DFT results

At the PBEsol level, Cl substituting for Te (site 1 of 2) in Sc6As2Te3Se in P-1 (1 in 9) shows a DOS within ~0.4 eV of E_F of 0.505 states/eV per atom. At the PBEsol level, Cd substituting for Ga in Ba5Ga2Al3Sn in P-6m2 (25% Cd) shows a DOS within ~0.4 eV of E_F of 0.475 states/eV per atom. According to AM05, V3PtN in #221 has a DOS within ~0.4 eV of E_F of 0.949 states/eV per atom. According to HSE06, the Cu_Au defect in Mg2Y3Au2AgIn in #8 (1/6 substitution) has a DOS within ~0.4 eV of E_F of 0.553 states/eV per atom. According to r²SCAN+SOC, the Sc_Ir^{0} defect in Sc5Ir3 in #193 (32-atom supercell) has a DOS within ~0.4 eV of E_F of 0.823 states/eV per atom. At the r2SCAN level, Zr2Ti3RuN6 in #12 shows a DOS within ~0.4 eV of E_F of 0.535 states/eV per atom. At the rVV10 level, Mo3Re2S7Te3 in #8 (remark: doubtful: the average over energy may be far from the value at the Fermi level itself, and can even change the other way) shows a DOS within ~0.4 eV of E_F of 0.228 states/eV per atom. According to HSE12, the V_Al^{0} defect (4-fold site) in Al4Ta2C5 in #12 (33-atom supercell) has a DOS within ~0.4 eV of E_F of 0.221 states/eV per atom. According to AM05, the V_Al^{0} defect in BaMgZn2Al2 in #164 (24-atom supercell) has a DOS within ~0.4 eV of E_F of 0.494 states/eV per atom. At the r²SCAN+D3(BJ) level, Hf2TeSe5 in Pm shows a DOS within ~0.4 eV of E_F of 0.096 states/eV per atom, a G_Hill of 19.39 GPa, a VRH Young's modulus of 48.68 GPa, an ω_max(Γ) of the simulation cell of 277.9 cm-1, a mixing energy relative to HfTe3 and HfSe3 in the P-1 structure of -5.512 meV atom⁻¹ and a ν (Hill average) of 0.255. At the LDA level, the Cl_Se defect in Y8SiSe3S4 in #166 (1/6 substitution) shows a DOS within ~0.4 eV of E_F of 0.386 states/eV per atom. At the MS-PBEl level, YFe2Ge2 in I4/mmm shows a DOS within ~0.4 eV of E_F of 0.532 states/eV per atom, a near-E_F spin polarization of -31.34 % and a maximum spin magnetic moment on a single atom of 0.917 Bohr magnetons. According to SOGGA, Ti substituting for Mn in ScMnPd6 in P4/mmm (1 in 4) has a DOS within ~0.4 eV of E_F of 0.792 states/eV per atom, a near-E_F spin polarization of 5.49 %, a total magnetic moment per cell of 12.61 Bohr magnetons and a maximum spin magnetic moment on a single atom of 3.908 Bohr magnetons. According to PBEsol, the Lu_Pt defect (next to 10 Pt and 2 Ti) in TiPt8 in #139 (1/24 substitution) has a DOS within ~0.4 eV of E_F of 0.713 states/eV per atom. According to AM05, SrMg2InSn in #107 has a DOS within ~0.4 eV of E_F of 0.291 states/eV per atom. According to r2SCAN, V6WSi in #200 has a DOS within ~0.4 eV of E_F of 0.877 states/eV per atom. At the MS0 level, the Mg_Hf defect (4-fold site) in Hf3Si2 in #127 (1/24 substitution) shows a DOS within ~0.4 eV of E_F of 0.614 states/eV per atom. At the r²SCAN+SOC level, the B_i^{0} defect in La2RuSi in #160 (28-atom supercell) (remark: doubtful: the average over energy may be far from the value at the Fermi level itself, and can even change the other way) shows a DOS within ~0.4 eV of E_F of 0.903 states/eV per atom. According to r2SCAN, the Rh_i^{0} defect in Ca2TiRh4As3 in #115 (30-atom supercell) has a DOS within ~0.4 eV of E_F of 0.535 states/eV per atom. At the SCAN+rVV10 level, BaNbP2O8 in C2/m (remark: doubtful: the average over energy may be far from the value at the Fermi level itself, and can even change the other way) shows a DOS within ~0.4 eV of E_F of 0.421 states/eV per atom. According to PBEsol, the Pt_Pd defect in delafossite PdCoO2 (dopant: Pt, 25%) has a DOS within ~0.4 eV of E_F of 0.287 states/eV per atom. According to r2SCAN, Pd5ZnSe in #123 has a DOS within ~0.4 eV of E_F of 0.336 states/eV per atom. At the r2SCAN level, Ba4Sn2SiGe9 in Cm shows a DOS within ~0.4 eV of E_F of 0.379 states/eV per atom. At the HISS level, the V_C^{0} defect (site 4 of 5) in Ti3TaWC5 in #160 (40-atom supercell) shows a DOS within ~0.4 eV of E_F of 0.195 states/eV per atom. According to r2SCAN, Sb substituting for Sn in MgCu4Sn in F-43m (1 in 4) has a DOS within ~0.4 eV of E_F of 0.137 states/eV per atom. According to r²SCAN+D3(BJ)-ATM, Y7ScSi8 in Pmm2 (middle pair) has a DOS within ~0.4 eV of E_F of 0.490 states/eV per atom and a pair interaction energy (negative = attractive) of -0.044 eV. At the r²SCAN+D3(BJ)+SOC level, the Ag_Cu defect (site 2 of 2) in famatinite-type Cu3AsSe4 (1/12 substitution) shows a DOS within ~0.4 eV of E_F of 0.346 states/eV per atom. According to LDA, Nb2W2STe7 in P3m1 has a DOS within ~0.4 eV of E_F of 0.500 states/eV per atom. At the rVV10 level, HfZr2Se3Te3 in P3m1 shows a DOS within ~0.4 eV of E_F of 0.276 states/eV per atom. At the BEEF-vdW level, NiAsS in #29 shows a DOS within ~0.4 eV of E_F of 0.547 states/eV per atom. At the r²SCAN+rVV10 level, the Hf_V defect (6-fold site) in V7Ni6 in #166 (1/28 substitution) shows a DOS within ~0.4 eV of E_F of 1.167 states/eV per atom. At the r2SCAN level, AcIrCoO6 in P312 (remark: doubtful: the average over energy may be far from the value at the Fermi level itself, and can even change the other way) shows a DOS within ~0.4 eV of E_F of 0.359 states/eV per atom.